First-principles data

With PET-MAD, harmonic (on a structure that the potential relaxed and DFT didn't), we obtain for Hf2CuH3 (P4/nmm) (element: H) a wavenumber of the lowest-lying q = 0 optical phonon computed with an ML potential (negative for an unstable mode) of 50 1/cm, a maximum phonon frequency at Γ from a machine-learned interatomic potential (no NAC) of 1289 1/cm, a lowest phonon frequency at cell-doubling wavevectors from a machine-learning potential (negative if imaginary) of 24 1/cm, a wavenumber of the largest imaginary mode from a machine-learned force field (written as negative, 0 if absent) of 0 1/cm, a MLIP maximum phonon frequency of 1300 1/cm and a mean phonon frequency ⟨ω⟩ (MLIP) of 625 1/cm.
Calculations on rhombohedral SrB₂S₄ (R-3) with hybrid DFT (HSE06) yield a theoretical bandgap of 3.94 eV.